{"compound": "monoclinic Ga4SSe2Te3", "space_group": "Cm, No. 8", "method": "DFT (PBEsol)", "reciprocal of the direction-averaged inverse hole effective mass [m₀]": 0.247, "maximum zone-centre phonon frequency ω_max of the modelled cell [cm^-1]": 338.4}
{"compound": "orthorhombic CdCu2O3", "space_group": "Pmmn, No. 59", "method": "PBEsol+D3(BJ)", "remark": "doubtful: it includes the strain energy of another functional's geometry", "enthalpy of formation [eV/atom]": -0.71}